The reaction Al* + 3 F* + 3 Htfac(g) → Al vacancy + Al(tfac)3(g) + 3 HF(g) (tfac = trifluoroacetylacetonate) at a top Al atom (originally bonded to 5 F) on (01-12) surface of α-AlF3 at its pentacoordinate site (surface area of 1.92 nm² per cell) was studied in ωB97M-V//r2SCAN+rVV10 (remark: r2SCAN+rVV10 missed its lab check on which materials etch), where its energy of the overall reaction per atom removed equals 3.96 eV.
The etch reaction SnF4(s) + 3 Hacnac(g) → SnF(acnac)3(g) + 3 HF(g) (acnac = 4-iminopent-2-en-2-olate) of bulk SnF4 (space group I4/mmm) was studied in rev-vdW-DF2//r2SCAN+rVV10 (remark: only r2SCAN+rVV10 has a lab check's verdict), where its energy of the overall reaction per atom removed equals 1.46 eV.